{"formula": "Ni", "sg": "Fm-3m, cubic", "case": "silver as a solute on the (111) face, substitutional Ag in the topmost Ni layer at the base of a close-packed step (type B, triangular microfacet), Ag–Ag spacing 7.3 Å along the step, unreconstructed vicinal (332) with 11.3 Å terraces", "xc": "r2SCAN+rVV10 on rescaled PBEsol geometries", "Ag site moment, m(Ag) [μB]": 0.0}